Computed values

HISS run on sapphire (aluminum oxide), P-for-O substitution (PO), total magnetic moment 0 μB for q = +3 and 1 μB for q = +2, metastable configuration at q = +2 (remark: it has rearranged away from the named sites; one charge is never the lowest (negative U); one vibration describes it poorly; such barriers missed their lab check, and real ones can be far lower) finished: classical barrier to electron trapping by the defect in charge state +3, from configuration-coordinate curves = 2.00 eV, Marcus barrier height for electron trapping at the defect with charge +3 = 0.70 eV, Marcus barrier for hole capture in charge state +2 = 1.73 eV
transition-state theory on PBEsol with r2SCAN+rVV10's prefactor run on lone Mo ad-atom on Pt(100) (remark: the same calculation in r2SCAN+rVV10 missed its lab check on barriers; the adatom is metastable, as it's lower once it enters or rearranges the surface; the prefactor is assumed, and may be tenfold off) finished: adatom-surface atom exchange rate per path at 25 °C = 1.2e+11 s⁻¹, adatom-surface atom exchange rate per path at 100 °C = 2.5e+11 s⁻¹